Q: What does DFT-HSE06 give for the Al_Zn-O_i complex in InGaZnO4 in P2/m, no. 10 (with its cations ordered, in its lowest form at each charge) (remark: it may have changed its form; not checked against measurements)?
A: The transition level above the valence band top at +1% strain under uniaxial stress along [100] (+1/-1) is 1.954 eV.